First-principles data

compound, space group, method, result
Ag1 Al1 Be2 Te4, I-4, "HSE06 with spin-orbit coupling where it matters, at 300 K", density of states effective mass of holes calculated with the HSE06 hybrid functional 0.44 mₑ
P1 Sb2 Sr1, C2/m, r2SCAN+rVV10, volume per atom 29 A^3/atom
ordered Mg₁.₈₇₅Zn₀.₁₂₅C, F-43m, r2SCANh, theoretical E_gap 1.6 eV
In3 Se6 Y1, R3, DFT (r2SCAN), enthalpy of formation -1.0 eV per atom